Simulation summary

V_O + H near the interface of a-Al<sub>2</sub>O<sub>3</sub> on a-SiO<sub>2</sub>, d<sub>int</sub> = 1.2 Å (in a-Al<sub>2</sub>O<sub>3</sub>, from interface #1) / HSE06 hybrid DFT (remark: one site in one model; a nearby site is lower; a lower state of another sort isn't counted; includes a wider rearrangement of the stack; a lower structure may be missing; the passivant doesn't stay bonded at the defect; not checked against measurements) / E<sub>B</sub>, positive when bound, relative to interstitial H 2.1 Å deep in amorphous Al<sub>2</sub>O<sub>3</sub>, E<sub>F</sub> = E<sub>VBM</sub> of amorphous Al<sub>2</sub>O<sub>3</sub> -0.17 eV